Simulation summary

According to PET-MAD-S 1.6 (machine-learned potential), Ti substituting for Sc (next to 2 As and 3 S) in Sc8As4S3 in C2/m, #12 (substitution level 1/16) has a substitutional energy of 1.33 eV.
At the SCAN+rVV10 level, the (100) facet of Na2BaSiSe4 in I-42m, #121 (film thickness 11.1 Å) shows an ionization potential of 5.92 eV.
According to HISS, MgCu2SnSe4 in P-42m, #111 (remark: doubtful: the average over energy may be far from the value at the Fermi level itself, and can even change the other way) has a D(E) averaged from about 0.4 eV below to about 0.4 eV above EF of 0.002 states/eV per atom.
At the r2SCAN meta-GGA level, the (11-20) facet of AlBiS2 in R-3m, #166 (film thickness 8.7 Å) shows an electron work function of 4.90 eV.